r2SCAN+rVV10 run on MnGeS3 (P63/mmc) finished: formation energy = -0.5 eV atom⁻¹
r2SCANh run on TaHfN3 (Pnma) finished: formation energy = -1.5 eV atom⁻¹